Simulation summary

Compound  Space group  Method  Volume [Å³/atom]
Cu4Ge2SeSTe4  Cm  DFT-PBEsol  23.8